Q: What does DFT (r2SCAN) give for Ba2ScSbO6 (Fm-3m)?
A: The shear modulus μ is 101 GPa and the Young's modulus (Y) is 248 GPa.

Task: estimate the DFT (r2SCAN) result for ordered Rb0.5Li0.5Cl (Cmcm).
Answer: shear modulus μ 10 GPa and Young's modulus (Y) 26 GPa

Task: estimate the DFT (r2SCAN) result for In2Ir2O7 (Fd-3m).
Answer: shear modulus μ 89 GPa and Young's modulus (Y) 235 GPa

Task: estimate the DFT (r2SCAN) result for MnFeGa (P63/mmc).
Answer: shear modulus μ 80 GPa and Young's modulus (Y) 203 GPa

Task: estimate the DFT (r2SCAN) result for C2NbZr (R-3m).
Answer: shear modulus μ 198 GPa and Young's modulus (Y) 477 GPa
Experiment gives Zr0.5Nb0.5C (alloy, Fm-3m) a Young's modulus of 451 GPa (before irradiation).

Q: What does DFT (r2SCAN) give for MoTa2Tc (Fm-3m)?
A: The shear modulus μ is 114 GPa and the Young's modulus (Y) is 299 GPa.

Task: estimate the r2SCAN+rVV10 result for CaSn4Te5 (I4/mmm).
Answer: shear modulus μ 28 GPa and Young's modulus (Y) 70 GPa

Task: estimate the DFT (r2SCAN) result for O5Sb2Zn (Pbca).
Answer: shear modulus μ 33 GPa and Young's modulus (Y) 89 GPa

Task: estimate the r2SCAN+rVV10 result for silicon monotelluride (R-3m).
Answer: shear modulus μ 24 GPa and Young's modulus (Y) 59 GPa

Task: estimate the DFT (r2SCAN) result for AlErMn (Imma).
Answer: shear modulus μ 54 GPa and Young's modulus (Y) 131 GPa

Q: What does r2SCAN+rVV10 give for defect chalcopyrite zinc gallium telluride (I-4)?
A: The shear modulus μ is 23 GPa and the Young's modulus (Y) is 58 GPa.

Task: estimate the r2SCAN+U result for Ba2Ti11O24 (P1).
Answer: shear modulus μ 52 GPa and Young's modulus (Y) 138 GPa